Calculated properties

When the reaction O-H* + MoF6 → O-MoF5* + HF (with that O pulled off the surface) on hydroxyl-covered (-111) face of monoclinic-phase HfO2 with 2.3 singly coordinated and 2.3 bridging OH species per nm² (lateral cell area: 1.31 nm²) is calculated with HSE06-D3(BJ)//r2SCAN+rVV10 (remark: r2SCAN+rVV10 missed its lab check on barriers; a lower path may exist; includes a rearrangement of the surface; the adsorbed and transition states count from slightly different forms of the surface; the adsorbed molecule has a nearly broken bond), the surface reaction barrier starting from the adsorbed state is 0.69 eV.
When the reaction Hf(MeCp)2Me(OMe) → Hf(MeCp)2(OMe)* + Me* (Hf(MeCp)2Me(OMe) = methoxo(methyl)bis(methylcyclopentadienyl)hafnium) on clean (001) surface of C54-type TiSi2 (supercell area 1.57 nm², p_gas = 10 Pa) is calculated with transition-state theory on r2SCAN+rVV10 (remark: this method missed its lab check on sticking probabilities; a lower, reacted state exists; other bonds change too; the product can fall back, so it assumes a further step that takes 1 s; the saddle may be that of another motion; the slab has a lower form; with estimated vibrations), the log10 of the site-normalised net rate (s⁻¹) at 150 °C, parallel reactions not considered is 4.1, the log10 of the site-normalised net rate (s⁻¹) at 250 °C, parallel reactions not considered is 4.1, the log10 of the site-normalised net rate (s⁻¹) at 350 °C, parallel reactions not considered is 4.0 and the log10 of the site-normalised net rate (s⁻¹) at 450 °C, parallel reactions not considered is 2.0.